Ru(0001) (clean surface), C atom (in C4H10AlO; bonded to H, O and 2 C) of reacted AlMe2(OiPr) (split into C4H10AlO (on Ru) and CH3 (on Ru)), coverage 0.99 per nm²
functional: r2SCAN ΔSCF on r2SCAN+rVV10 geometries
remark: not checked against measurements; other products may be lower
core-level C 1s binding-energy shift (relative to C bonded to H, O and 2 C in gaseous AlMe2(OiPr), after adding the adsorbate-free surface's work function): -0.88 eV
initial-state part of the C 1s shift (relative to C bonded to H, O and 2 C in gaseous AlMe2(OiPr), after adding the adsorbate-free surface's work function): 1.50 eV
final-state (screening) part of the C 1s shift (relative to C bonded to H, O and 2 C in gaseous AlMe2(OiPr), after adding the adsorbate-free surface's work function): -2.38 eV

tetragonal (P42/nmc) Hf0.5Zr0.5O2 with Ca on 3.12% of the cation sites, compensating vacancies on 1.56% of the O sites and uncompensated vacancies on 1.56% of the O sites, stress-free, one quasi-random Zr16Hf15CaO62 cell
functional: r²SCAN
remark: not checked against measurements
theoretical band gap (counting any defect levels): 1.58 eV

TiSi2 [Fddd, orthorhombic], He at a vacancy trap on the Si sublattice
functional: r²SCAN
remark: not checked against measurements
log10 of the vacancies per host atom needed to trap half of the He (100 °C): -36.3
log10 of the vacancies per host atom needed to trap half of the He (400 °C): -20.2
log10 of the vacancies per host atom needed to trap half of the He (800 °C): -12.7

a-SiO2 (4.1 OH/nm²), reaction C2H5O* + H2O → EtOH + OH* at a full inhibitor layer of ethanol (bound by EtOH + OH* → C2H5O* + H2O; 3.4 per nm²), 1.45 nm² cell, gas at 10 Pa
functional: transition-state theory on optB88-vdW//r2SCAN+rVV10
remark: r2SCAN+rVV10 missed its lab check on layers' densities and losses; a lower path may exist; one patch of a glass that a learned potential made; the slab has a lower form
log10 of the net rate per site in s⁻¹, ignoring competing reactions (150 °C): -10.4
log10 of the net rate per site in s⁻¹, ignoring competing reactions (250 °C): -8.3
log10 of the net rate per site in s⁻¹, ignoring competing reactions (350 °C): -6.8
log10 of the net rate per site in s⁻¹, ignoring competing reactions (450 °C): -5.7

tetragonal SrTiO3 [I4/mcm], vacancy of O next to a vacancy of Sr, charge +1, spin 1/2, on the O site with 4 Sr and 2 Ti at a mean 2.49 Å, about C1 symmetry, nucleus: O with 2 Ti at 1.86 to 1.95 Å and 3 Sr at 2.76 to 2.84 Å, 2.68 Å from the atom with the most spin
functional: PBEsol on HSE06 geometries
remark: this charge is never the stable one; some of the distortion may be the host's own
isotropic ¹⁷O hyperfine coupling a: -1.77 MHz
axial ¹⁷O hyperfine coupling b (A∥ = a + 2b): -4.84 MHz
quadrupole coupling eQVzz/h of ¹⁷O: -0.77 MHz
net spin on the atom (in its Voronoi cell): 0.029 electrons

reaction Cu(hfac)(vtms)* → Cu(vtms)* + hfac* on Al-terminated θ-CuAl2(001), hfac: hexafluoroacetylacetonate, vtms: vinyltrimethylsilane, SiC5H12
functional: harmonic transition-state theory on rev-vdW-DF2
remark: this method missed its lab check on barriers; the barrier may be too low, as DFT didn't follow the whole path; it probably has a faster way to split
log10 of the forward rate constant in s⁻¹ (200 °C): 11.5
log10 of the forward rate constant in s⁻¹ (300 °C): 11.7
log10 of the forward rate constant in s⁻¹ (400 °C): 11.9
log10 of the reaction probability per collision from the gas (300 °C): 0.0

amorphous Si3N4 surface with 4.3 NH2 nm⁻² and 4.3 NH nm⁻², reaction N-H* + MoCl5 → N-MoCl4* + HCl, 1.16 nm² cell
functional: optB88-vdW//r2SCAN+rVV10
remark: not checked against measurements; its edge-sharing tetrahedra may be unusually reactive; one patch of a glass that a learned potential made; the slab has a lower form
reaction energy (from the separated reactants to the separated products): -0.72 eV
reaction energy (from the separated reactants to the separated products, with the surface annealed): -0.87 eV

dissociative electron attachment to gas-phase SiFBrI2 yielding SiFI2⁻ + Br
functional: CCSD(T)//ωB97X-D3(BJ)
remark: not checked against measurements
thermochemical threshold energy at 0 K: 0.67 eV